Crystal	Symmetry	Case	Theory	Remark	Result
Ir	No. 225	exchange of a solute In atom with a neighboring Ir vacancy, jump vector (0, 0.5, 0.5) in fractional coordinates, jump length 2.72 Å	PBEsol + a wind-force scattering model	the same calculation in r2SCAN missed its lab check; its sign is often wrong in transition metals	K (= Z*_w·ρ, j ∥ jump direction, negative along the electron flow) 46 μΩ·cm
Rh	No. 225	exchange of a solute Cu atom with a neighboring Rh vacancy, jump vector (0, 0.5, 0.5) in fractional coordinates, jump length 2.69 Å	PBEsol + a wind-force scattering model	the same calculation in r2SCAN missed its lab check; the calculated sign isn't robust; its sign is often wrong in transition metals	K (= Z*_w·ρ, j ∥ jump direction, negative along the electron flow) 4 μΩ·cm
Al2Ti	No. 65	hop of a host Ti atom into an adjacent Ti vacancy, jump distance 3.99 Å, fractional displacement (0, 0, 1), cell with a < b	LAK + a wind-force scattering model	the same calculation in r2SCAN missed its lab check; its sign is often wrong in transition metals	K (= Z*_w·ρ, j ∥ jump direction, negative along the electron flow) -77 μΩ·cm
Ru	P63/mmc	jump of one solute Ga atom into a neighboring Ru vacancy, 2.7 Å jump with fractional vector 1, 1, 0	PBEsol + a wind-force scattering model	the same calculation in r2SCAN missed its lab check; its sign is often wrong in transition metals	K (= Z*_w·ρ, j ∥ jump direction, negative along the electron flow) 61 μΩ·cm
IrSi	No. 62	hop of a host Si atom into an adjacent Si vacancy, jump vector (-0.36, -0.5, -0.13) in fractional coordinates, jump length 2.71 Å	PBEsol + a wind-force scattering model	the same calculation in r2SCAN missed its lab check; the crystal distorts easily, so it may depend on the cell; may depend on the cell's size; its sign is often wrong in transition metals	K (= Z*_w·ρ, j ∥ jump direction, negative along the electron flow) 325 μΩ·cm
AuAl	P21/m	jump of one host Au atom into a neighboring Au vacancy, 2.93 Å jump with fractional vector -0.38, -0.5, -0.01, from the 2e Au site whose nearest neighbor is Al at 2.59 Å to an equivalent one, cell with β = 92°	r2SCAN + a wind-force scattering model	this method missed its lab check	K (= Z*_w·ρ, j ∥ jump direction, negative along the electron flow) -209 μΩ·cm
CaSi2	No. 166	hop of a host Ca atom into an adjacent Ca vacancy, jump vector (0, 1, 0) in fractional coordinates, jump length 3.87 Å	PBEsol + a wind-force scattering model	the same calculation in r2SCAN missed its lab check; the scattering model may not suit this case; may be far off, as the crystal has few carriers	K (= Z*_w·ρ, j ∥ jump direction, negative along the electron flow) 41 μΩ·cm
Mo	No. 229	exchange of a solute Ni atom with a neighboring Mo vacancy, jump vector (0.5, 0.5, 0.5) in fractional coordinates, jump length 2.73 Å	LAK + a wind-force scattering model	the same calculation in r2SCAN missed its lab check; its sign is often wrong in transition metals	K (= Z*_w·ρ, j ∥ jump direction, negative along the electron flow) -157 μΩ·cm
ScSi	No. 63	hop of a host Sc atom into an adjacent Sc vacancy, jump vector (-0.5, -0.22, -0.5) in fractional coordinates, jump length 3.49 Å	RPBE + a wind-force scattering model	the same calculation in r2SCAN missed its lab check; its sign is often wrong in transition metals	K (= Z*_w·ρ, j ∥ jump direction, negative along the electron flow) -201 μΩ·cm
RuSi	No. 221	hop of a host Ru atom into an adjacent Ru vacancy, jump vector (1, 0, 0) in fractional coordinates, jump length 2.91 Å	PBEsol + a wind-force scattering model	the same calculation in r2SCAN missed its lab check; its sign is often wrong in transition metals	K (= Z*_w·ρ, j ∥ jump direction, negative along the electron flow) -405 μΩ·cm
Zr2Si	No. 140	hop of a host Zr atom into an adjacent Zr vacancy, jump vector (-0.32, 0, -0.5) in fractional coordinates, jump length 3.38 Å	r2SCAN + a wind-force scattering model	this method missed its lab check; not relaxed in its magnetic state; the calculated sign isn't robust; its sign is often wrong in transition metals	K (= Z*_w·ρ, j ∥ jump direction, negative along the electron flow) 12 μΩ·cm; electromigration wind coefficient K, ρ × Z*_wind, with j ∥ c (negative = force in the direction of electron flow) 171 μΩ·cm; electron-wind parameter K, effective wind charge number multiplied by resistivity, current in the basal plane perpendicular to c (negative sign: push along the electron flow) -243 μΩ·cm
W	No. 229	exchange of a solute Si atom with a neighboring W vacancy, jump vector (0.5, 0.5, 0.5) in fractional coordinates, jump length 2.74 Å	r2SCAN + a wind-force scattering model	this method missed its lab check; its sign is often wrong in transition metals	K (= Z*_w·ρ, j ∥ jump direction, negative along the electron flow) 54 μΩ·cm
Al	No. 225	exchange of a solute Ru atom with a neighboring Al vacancy, jump vector (0, 0.5, 0.5) in fractional coordinates, jump length 2.83 Å	LAK + a wind-force scattering model	the same calculation in r2SCAN missed its lab check	K (= Z*_w·ρ, j ∥ jump direction, negative along the electron flow) -884 μΩ·cm
Al3Zr	No. 139	hop of a host Al atom into an adjacent Al vacancy, 4d Al site to a symmetry-equivalent site, d = 2.83 Å, Δr = (-0.5, -0.5, 0) in fractional coordinates, D0_23	LAK + a wind-force scattering model	the same calculation in r2SCAN missed its lab check; its sign is often wrong in transition metals	K (= Z*_w·ρ, j ∥ jump direction, negative along the electron flow) -53 μΩ·cm
Ta	Im-3m	jump of one solute Ru atom into a neighboring Ta vacancy, 2.86 Å jump with fractional vector 0.5, 0.5, 0.5	RPBE + a wind-force scattering model	the same calculation in r2SCAN missed its lab check; its sign is often wrong in transition metals	K (= Z*_w·ρ, j ∥ jump direction, negative along the electron flow) 90 μΩ·cm
LuSi	No. 63	hop of a host Lu atom into an adjacent Lu vacancy, jump vector (0, -0.28, -0.5) in fractional coordinates, jump length 3.43 Å	LAK + a wind-force scattering model	the same calculation in r2SCAN missed its lab check; its sign is often wrong in transition metals	K (= Z*_w·ρ, j ∥ jump direction, negative along the electron flow) -112 μΩ·cm
Nb3Al	No. 223	hop of a host Nb atom into an adjacent Nb vacancy, jump vector (0.5, 0, 0) in fractional coordinates, jump length 2.59 Å	LAK + a wind-force scattering model	the same calculation in r2SCAN missed its lab check; the lattice has imaginary phonons in one or more functionals; the calculated sign isn't robust; its sign is often wrong in transition metals	K (= Z*_w·ρ, j ∥ jump direction, negative along the electron flow) -55 μΩ·cm
RhSi	No. 198	hop of a host Si atom into an adjacent Si vacancy, jump vector (0.18, 0.32, 0.5) in fractional coordinates, jump length 2.9 Å	LAK + a wind-force scattering model	the same calculation in r2SCAN missed its lab check; the scattering model may not suit this case; may be far off, as the crystal has few carriers; its sign is often wrong in transition metals	K (= Z*_w·ρ, j ∥ jump direction, negative along the electron flow) 76 μΩ·cm
Al3Sc	No. 221	hop of a host Al atom into an adjacent Al vacancy, jump vector (0.5, 0.5, 0) in fractional coordinates, jump length 2.89 Å	LAK + a wind-force scattering model	the same calculation in r2SCAN missed its lab check; its sign is often wrong in transition metals	K (= Z*_w·ρ, j ∥ jump direction, negative along the electron flow) -104 μΩ·cm
Nb	No. 229	exchange of a solute Cr atom with a neighboring Nb vacancy, jump vector (0.5, 0.5, 0.5) in fractional coordinates, jump length 2.86 Å	RPBE + a wind-force scattering model	the same calculation in r2SCAN missed its lab check; its sign is often wrong in transition metals	K (= Z*_w·ρ, j ∥ jump direction, negative along the electron flow) 63 μΩ·cm
Al3Li	No. 221	hop of a host Al atom into an adjacent Al vacancy, jump vector (0, 0.5, 0.5) in fractional coordinates, jump length 2.83 Å	LAK + a wind-force scattering model	the same calculation in r2SCAN missed its lab check	K (= Z*_w·ρ, j ∥ jump direction, negative along the electron flow) -140 μΩ·cm
Al5W	No. 182	hop of a host Al atom into an adjacent Al vacancy, Al(6g) → equivalent site, jump length 2.79 Å, fractional displacement (0.33, 0.66, 0)	PBEsol + a wind-force scattering model	the same calculation in r2SCAN missed its lab check; the scattering model may not suit this case; its sign is often wrong in transition metals	K (= Z*_w·ρ, j ∥ jump direction, negative along the electron flow) -29 μΩ·cm
Au	No. 225	exchange of a solute Ir atom with a neighboring Au vacancy, jump vector (0, 0.5, 0.5) in fractional coordinates, jump length 2.92 Å	r2SCAN + a wind-force scattering model	this method missed its lab check; may depend on the cell's size	K (= Z*_w·ρ, j ∥ jump direction, negative along the electron flow) -384 μΩ·cm
Al3Nb	No. 139	hop of a host Nb atom into an adjacent Nb vacancy, tetragonal D0_22 cell, hop length 3.83 Å, hop vector (-1, 0, 0) in units of the lattice vectors a, b, c	LAK + a wind-force scattering model	the same calculation in r2SCAN missed its lab check; the scattering model may not suit this case; may be far off, as the crystal has few carriers; another atom leaves its site on the way; its sign is often wrong in transition metals	K (= Z*_w·ρ, j ∥ jump direction, negative along the electron flow) -448 μΩ·cm
Pd2Si	No. 189	hop of a host Pd atom into an adjacent Pd vacancy, Pd(3f) → Pd(3g), d = 2.85 Å, Δr = (0.26, 0.39, 0.5) in fractional coordinates	PBEsol + a wind-force scattering model	the same calculation in r2SCAN missed its lab check; the crystal distorts easily, so it may depend on the cell; may depend on the cell's size; another atom leaves its site on the way; its sign is often wrong in transition metals	K (= Z*_w·ρ, j ∥ jump direction, negative along the electron flow) -79 μΩ·cm
IrAl	No. 221	hop of a host Ir atom into an adjacent Ir vacancy, jump vector (1, 0, 0) in fractional coordinates, jump length 2.99 Å	r2SCAN + a wind-force scattering model	this method missed its lab check; the calculated sign isn't robust; its sign is often wrong in transition metals	K (= Z*_w·ρ, j ∥ jump direction, negative along the electron flow) 18 μΩ·cm
Pt2Al3	No. 164	hop of a host Pt atom into an adjacent Pt vacancy, jump vector (0.33, 0.67, -0.33) in fractional coordinates, jump length 2.98 Å	RPBE + a wind-force scattering model	the same calculation in r2SCAN missed its lab check; its sign is often wrong in transition metals	K (= Z*_w·ρ, j ∥ jump direction, negative along the electron flow) -432 μΩ·cm
Al3Ir	P63/mmc	jump of one host Al atom into a neighboring Al vacancy, 2.76 Å jump with fractional vector 0.33, 0.67, -0.16, from the 4f Al site to an equivalent one	PBEsol + a wind-force scattering model	the same calculation in r2SCAN missed its lab check; the lattice has imaginary phonons in one or more functionals; the scattering model may not suit this case; its sign is often wrong in transition metals	K (= Z*_w·ρ, j ∥ jump direction, negative along the electron flow) 150 μΩ·cm
TiSi2	Cmcm	jump of one host Si atom into a neighboring Si vacancy, 2.51 Å jump with fractional vector 0.5, 0, 0.5, from the 4c Si site whose nearest neighbor is Si at 2.51 Å to an equivalent one	r2SCAN + a wind-force scattering model	this method missed its lab check; the scattering model may not suit this case; its sign is often wrong in transition metals	K (= Z*_w·ρ, j ∥ jump direction, negative along the electron flow) -147 μΩ·cm; product of wind effective charge and resistivity, K = ρZ*_wind, current along the a axis (negative if the atom is pushed with the electrons) -198 μΩ·cm; electromigration wind coefficient K, ρ × Z*_wind, with j ∥ c (negative = force in the direction of electron flow) -96 μΩ·cm
PdSi	Pnma	jump of one host Si atom into a neighboring Si vacancy, 3.45 Å jump with fractional vector 0, -1, 0	r2SCAN + a wind-force scattering model	this method missed its lab check; its sign is often wrong in transition metals; the jump passes through an intermediate minimum	K (= Z*_w·ρ, j ∥ jump direction, negative along the electron flow) -168 μΩ·cm